At the PBEsol on HSE06 geometries level, a pair made of substitutional carbon and substitutional platinum in Si (charge -1, spin 1/2, about Cs symmetry, nucleus: Si with 3 Si at 2.37 Å and 1 Pt at 2.40 Å, 2.4 Å from the atom with the most spin) shows a spin density integrated over the atom's Voronoi cell of 0.115 electrons.
According to r2SCAN on HSE06 geometries, a pair made of substitutional magnesium on the hafnium site and a vacant oxygen site in monoclinic HfO2 in P21/c, No. 14 (charge +1, spin 1/2, on the O site with 3 Hf at a mean 2.08 Å, about C1 symmetry, nucleus: Hf with 7 O at 2.08 to 2.29 Å, 3.88 Å from the atom with the most spin) (remark: this charge is never the stable one) has a spin density integrated over the atom's Voronoi cell of -0.002 electrons.
According to HSE06, an interstitial titanium atom in beta-Si3N4 in P63/m, No. 176 (charge 0, spin 1, about Ci symmetry, nucleus: Si with 4 N at 1.73 to 1.74 Å, 3.47 Å from the atom with the most spin, mean of 2 alike, the lower in isotropic coupling's size of 2 such) (remark: this charge is never the stable one) has a spin density integrated over the atom's Voronoi cell of 0.001 electrons and an integrated p spin density inside the atomic PAW sphere of -0.001 electrons.
According to r2SCAN on HSE06 geometries, substitutional iron on the silicon site in 4H-SiC (4H polytype, charge 0, spin 2, on the hexagonal site of Si, about Cs symmetry, nucleus: Si with 4 C at 1.86 to 1.89 Å, 3.09 Å from the atom with the most spin, the lower in isotropic coupling's size of 2 such) has a spin density integrated over the atom's Voronoi cell of 0.023 electrons.
At the DD-PBE0 on HSE06 geometries level, an interstitial silver atom in α-quartz SiO2 (charge +2, spin 1/2, about C2 symmetry, nucleus: Si with 4 O at 1.59 to 1.66 Å, 3.36 Å from the atom with the most spin, mean of 2 alike) shows a spin density integrated over the atom's Voronoi cell of 0.000 electrons.